Computed values

According to r²SCAN, CrMnFe (P3m1, No. 156) has a magnitude of the Mn quadrupole coupling constant of 4.99 MHz, a frequency of the uppermost Mn NQR line of 1.50 MHz, a principal EFG component Vzz at the Fe site of -0.29 ×10²¹ V/m² and a ηQ(Fe) of 0.00.